Calculated properties

the gas-phase dissociative ionization e⁻ + GaMeI → GaMe⁺ + I + 2 e⁻ was studied in B2GP-PLYP-D3(BJ)//ωB97X-D3(BJ) (remark: not checked against measurements), where its reaction threshold energy from thermochemistry at 0 K equals 9.54 eV.
the gas-phase dissociative ionization e⁻ + SnCpMe3 → SnCpMe2 + CH3⁺ + 2 e⁻ was studied in PBE0-D3(BJ)//ωB97X-D3(BJ) (remark: not checked against measurements), where its reaction threshold energy from thermochemistry at 0 K equals 12.79 eV.
the gas-phase dissociative electron attachment e⁻ + Te(OH)(OiPr) → Te(OH)⁻ + OiPr was studied in r2SCAN-D4//ωB97X-D3(BJ) (remark: not checked against measurements), where its reaction threshold energy from thermochemistry at 0 K equals 0.56 eV.
the gas-phase dissociative electron attachment e⁻ + MoCl3(NCMe) → MoCl2(NCMe) + Cl⁻ (NCMe: acetonitrile) was studied in ωB97M-V//ωB97X-D3(BJ) (remark: not checked against measurements), where its reaction threshold energy from thermochemistry at 0 K equals -0.47 eV.
the CF2ICF2 + F⁻ channel of DEA to gaseous C2F5I (parent molecule: pentafluoroiodoethane) was studied in PBE0-D3(BJ)//ωB97X-D3(BJ) (remark: not checked against measurements), where its reaction threshold energy from thermochemistry at 0 K equals 1.82 eV.
Within B2GP-PLYP-D3(BJ)//ωB97X-D3(BJ), the gas-phase dissociative ionization e⁻ + PMe2(SMe) → PMe2 + SMe⁺ + 2 e⁻ (remark: not checked against measurements) is found to have a reaction threshold energy from thermochemistry at 0 K of 11.92 eV.
the capture of a free electron by vapor-phase Zr(CF3)Cl3 with dissociation to ZrCl3⁻ + CF3 was studied in ωB97M-V//ωB97X-D3(BJ) (remark: not checked against measurements; a ground state's spin is unsure), where its reaction threshold energy from thermochemistry at 0 K equals 1.41 eV.
Within PBE0-D3(BJ)//ωB97X-D3(BJ), the gas-phase ion-pair formation e⁻ + Si(NH2)(OMe)3 → Si(NH2)(OMe)2⁺ + OCH3⁻ + e⁻ (remark: not checked against measurements) is found to have a reaction threshold energy from thermochemistry at 0 K of 9.50 eV.
Within CCSD(T)//ωB97X-D3(BJ), the CCl2CCl + H⁻ channel of DEA to gaseous C2HCl3 (parent molecule: trichloroethylene) (remark: not checked against measurements) is found to have a reaction threshold energy from thermochemistry at 0 K of 4.00 eV.
the O-loss channel forming ClOF⁻ in DEA to gaseous ClO2F was studied in r2SCAN-D4//ωB97X-D3(BJ) (remark: not checked against measurements), where its reaction threshold energy from thermochemistry at 0 K equals 0.30 eV.
the gas-phase dissociative electron attachment e⁻ + Ru(O)H2 → RuH2 + O⁻ was studied in PBE0-D3(BJ)//ωB97X-D3(BJ) (remark: not checked against measurements), where its reaction threshold energy from thermochemistry at 0 K equals 3.57 eV.
Within PBE0-D3(BJ)//ωB97X-D3(BJ), the gas-phase dissociative electron attachment e⁻ + GeH3(SMe) → GeH2(SMe)⁻ + H (remark: not checked against measurements) is found to have a reaction threshold energy from thermochemistry at 0 K of 1.38 eV.